[r²SCAN+rVV10] barium palladium selenide BaPdSe2 [#63], absolute temperature 300 K: lattice thermal conductivity κ_L = 1.5 W/(m·K), lattice thermal conductivity κ_l in the absence of isotopic disorder = 1.5 W/(m·K), lattice thermal conductivity of a polycrystal with 100 nm grains = 1.2 W/(m·K), lattice thermal diffusivity α_L = 1.0 mm²/s, C_V = 1.42 MJ/(m³ K), heat-capacity-weighted anharmonic linewidth-to-frequency ratio in percent = 2.6
[DFT (r2SCAN)] calcium copper fluoride CaCuF4 [#140], absolute temperature 600 K: a-axis phonon thermal conductivity κ_ph = 2.6 W/(m·K), phonon thermal conductivity along b = 2.6 W/(m·K), κ_lat (c axis) = 2.8 W/(m·K)
[DFT (r2SCAN)] BiGaO6Te [#149], absolute temperature 300 K: a-axis phonon thermal conductivity κ_ph = 6.0 W/(m·K), phonon thermal conductivity along b = 6.0 W/(m·K), κ_lat (c axis) = 4.7 W/(m·K)
[r²SCAN+rVV10] CrP2Se6 [R3], at 300 K (remark: metallic, and in good metals electrons carry most of the heat; the lattice part leaves out scattering by electrons, so may be too high): lattice thermal conductivity κ_L = 3.3 W/(m·K), lattice thermal conductivity κ_l in the absence of isotopic disorder = 3.3 W/(m·K), lattice thermal conductivity of a polycrystal with 100 nm grains = 2.1 W/(m·K), lattice thermal diffusivity α_L = 2.1 mm²/s, C_V = 1.56 MJ/(m³ K), heat-capacity-weighted anharmonic linewidth-to-frequency ratio in percent = 1.3
[r²SCAN+rVV10] rock-salt strontium polonide, absolute temperature 600 K: lattice thermal conductivity κ_L = 3.2 W/(m·K), lattice thermal conductivity κ_l in the absence of isotopic disorder = 3.2 W/(m·K), lattice thermal conductivity of a polycrystal with 100 nm grains = 2.4 W/(m·K), lattice thermal diffusivity α_L = 3.0 mm²/s, C_V = 1.04 MJ/(m³ K), heat-capacity-weighted anharmonic linewidth-to-frequency ratio in percent = 3.0
[r²SCAN+rVV10] MgCd7Te8 [F-43m], at 300 K: lattice thermal conductivity κ_L = 4.2 W/(m·K), lattice thermal conductivity κ_l in the absence of isotopic disorder = 4.3 W/(m·K), lattice thermal conductivity of a polycrystal with 100 nm grains = 1.9 W/(m·K), lattice thermal diffusivity α_L = 3.6 mm²/s, C_V = 1.17 MJ/(m³ K), heat-capacity-weighted anharmonic linewidth-to-frequency ratio in percent = 2.4
[DFT (r2SCAN)] BiMgIO6 [P312], at 300 K: lattice thermal conductivity κ_L = 4.9 W/(m·K), lattice thermal conductivity κ_l in the absence of isotopic disorder = 4.9 W/(m·K), lattice thermal conductivity of a polycrystal with 100 nm grains = 3.5 W/(m·K), lattice thermal diffusivity α_L = 2.0 mm²/s, C_V = 2.40 MJ/(m³ K), heat-capacity-weighted anharmonic linewidth-to-frequency ratio in percent = 1.5
[DFT (r2SCAN)] MgRuIrO6 [P-31c], at 600 K (remark: metallic, and in good metals electrons carry most of the heat; the lattice part leaves out scattering by electrons, so may be too high): a-axis phonon thermal conductivity κ_ph = 8.3 W/(m·K), phonon thermal conductivity along b = 8.3 W/(m·K), κ_lat (c axis) = 8.4 W/(m·K)
[DFT (r2SCAN)] Al2Cu2S3Te [#5], absolute temperature 600 K: a-axis phonon thermal conductivity κ_ph = 2.9 W/(m·K), phonon thermal conductivity along b = 2.3 W/(m·K), κ_lat (c axis) = 2.7 W/(m·K)
[DFT (r2SCAN)] lanthanum titanium oxide La2Ti4O11 [#15], absolute temperature 600 K: lattice thermal conductivity κ_L = 1.9 W/(m·K), lattice thermal conductivity κ_l in the absence of isotopic disorder = 1.9 W/(m·K), lattice thermal conductivity of a polycrystal with 100 nm grains = 1.7 W/(m·K), lattice thermal diffusivity α_L = 0.61 mm²/s, C_V = 3.02 MJ/(m³ K), heat-capacity-weighted anharmonic linewidth-to-frequency ratio in percent = 7.6
[r²SCAN+rVV10] SrBr2 [P4/n], at 300 K: lattice thermal conductivity κ_L = 0.59 W/(m·K), lattice thermal conductivity κ_l in the absence of isotopic disorder = 0.59 W/(m·K), lattice thermal conductivity of a polycrystal with 100 nm grains = 0.55 W/(m·K), lattice thermal diffusivity α_L = 0.46 mm²/s, C_V = 1.28 MJ/(m³ K), heat-capacity-weighted anharmonic linewidth-to-frequency ratio in percent = 5.2
[DFT (r2SCAN)] strontium gallium phosphide Sr3Ga2P4 [#15], absolute temperature 600 K: a-axis phonon thermal conductivity κ_ph = 1.2 W/(m·K), phonon thermal conductivity along b = 1.2 W/(m·K), κ_lat (c axis) = 1.1 W/(m·K)